DFT results

formula	symmetry	case	theory	remark	surface energy per unit area [J/m^2]	observed
LiBiO3 (lithium bismuthate)	R-3c	(11-20) surface, thickness t = 8.1 Å	DFT-PBE	doubtful: it includes the strain energy of another functional's geometry	1.13	-
Al2Si2O7	C2/c	(001) surface, thickness t = 13.2 Å	rigid-ion Morse (force field)	-	2.39	-
SnScSe2I	I-4m2	(100) surface, thickness t = 4.5 Å	DFT-PBE	-	0.17	-
MnKP	P4/nmm	(100) surface, thickness t = 9.5 Å	DFT-PBE	not the ground state	0.66	-
TaB	Fm-3m	(001) surface, 9.2 Å film	DFT-PBE	-	2.10	-
MnP-type nickel monosilicide	-	(010) surface, thickness t = 8.4 Å	PET-OMat-S (machine-learned potential)	-	1.73	-
Ge2SbAuTe5	P3m1	(11-20) surface, thickness t = 6.5 Å	DFT-PBE	-	0.23	-
MgZn3O4	R3m	(11-20) surface, 8.1 Å film	DFT-PBEsol	-	1.14	-
MgS2	R-3m	(11-20) surface, 7.9 Å film	DFT-PBEsol	-	0.63	-
TiNbSi4	P21/m	(010) surface, 5.4 Å film	DFT-PBE	doubtful: it includes the strain energy of another functional's geometry	1.56	-
matlockite (PbFCl)	-	(100) surface, thickness t = 8.1 Å	RPBE	-	0.20	-
GaP (gallium phosphide)	R-3m	(0001) surface, thickness t = 12.9 Å	PET-MAD-S 1.6 (machine-learned potential)	-	1.55	GaP (zinc-blende, F-43m): surface energy 1.9 J/m² ((110) face)
Fe4Cr	C2/m	(100) surface, thickness t = 17.2 Å	DFT-PBEsol	-	3.00	-
AlBNP	P3m1	(11-20) surface, thickness t = 7.9 Å	DFT-PBEsol	doubtful: it includes the strain energy of another functional's geometry	1.42	-
ordered InP0.5As0.5	R3m	(11-20) surface, thickness t = 4.3 Å	SevenNet-l3i5+D3(BJ) (machine-learned potential)	-	0.62	-
ordered In0.8Al0.2P	R3m	(11-20) surface, thickness t = 4.1 Å	DFT-PBE	-	0.49	-
ordered Cd0.5Hg0.5S	P3m1	(11-20) surface, thickness t = 6.3 Å	DFT-PBE	-	0.25	-
Al (aluminum)	-	(110) surface, thickness t = 5.6 Å	EAM (force field)	-	1.04	Al (Fm-3m): mean surface energy 0.98 J/m² (crystal-vapor)
VCsBr3	P63/mmc	(11-20) surface, thickness t = 7.5 Å	SCAN	not the ground state; doubtful: it includes the strain energy of another functional's geometry	0.17	-
Zn2SSe	P3m1	(11-20) surface, 7.8 Å film	PET-OMAD-S+D3(BJ) (machine-learned potential)	-	0.65	-
InZnScO4	R3m	(11-20) surface, thickness t = 8.6 Å	DFT-PBE	-	0.99	-
Fe2O3 (iron(III) oxide)	R-3c	(0001) surface, thickness t = 4.4 Å	DFT-PBEsol	doubtful	1.19	Fe2O3 (haematite, R-3c): mean surface energy 1.357 J/m² (surface free energy in vacuo)
MoW2	Fmmm	(010) surface, thickness t = 11.1 Å	DFT (LDA)	doubtful: it includes the strain energy of another functional's geometry	3.66	-
In2NP	P3m1	(11-20) surface, thickness t = 5.7 Å	PBEsol+D3(BJ)	doubtful: it includes the strain energy of another functional's geometry	0.99	-